[CCSD(T)//ωB97X-D3(BJ)] electron-impact dissociative attachment of CHClI2 gas forming CHI2 and Cl⁻ (remark: not checked against measurements): reaction threshold energy from thermochemistry at 0 K = -0.46 eV
[B2GP-PLYP-D3(BJ)//ωB97X-D3(BJ)] gas-phase dissociative ionization e⁻ + HfH(vinyl)3 → HfH(vinyl)2⁺ + C2H3 + 2 e⁻ (remark: not checked against measurements): reaction threshold energy from thermochemistry at 0 K = 9.95 eV
[ωB97M-V//ωB97X-D3(BJ)] reaction Ru(CO)3(g) + e⁻ → Ru(CO)2⁻(g) + CO(g) (remark: not checked against measurements): reaction threshold energy from thermochemistry at 0 K = 0.35 eV
[ωB97M-V//ωB97X-D3(BJ)] the gas-phase dissociative electron attachment e⁻ + Zn(GeH3)Cl → ZnCl⁻ + GeH3 (remark: not checked against measurements): reaction threshold energy from thermochemistry at 0 K = 0.81 eV
[B2GP-PLYP-D3(BJ)//ωB97X-D3(BJ)] Cl atom elimination from TiCl3(NH2) upon gas-phase electron capture to leave the TiCl2(NH2)⁻ anion (remark: not checked against measurements): reaction threshold energy from thermochemistry at 0 K = 2.96 eV
[PBE0-D3(BJ)//ωB97X-D3(BJ)] gas-phase dissociative ionization e⁻ + Ni(CO)3(SMe2) → Ni(CO)2(SMe2) + CO⁺ + 2 e⁻ (remark: not checked against measurements): reaction threshold energy from thermochemistry at 0 K = 15.10 eV
[CCSD(T)//ωB97X-D3(BJ)] the gas-phase dissociative electron attachment e⁻ + HfMe3 → HfMe2⁻ + CH3 (remark: not checked against measurements): reaction threshold energy from thermochemistry at 0 K = 2.53 eV
[CCSD(T)//ωB97X-D3(BJ)] the gas-phase ion-pair formation e⁻ + IrO2Cl2 → IrOCl2⁺ + O⁻ + e⁻ (remark: not checked against measurements; some of this molecule's thresholds have a large triples correction): reaction threshold energy from thermochemistry at 0 K = 11.37 eV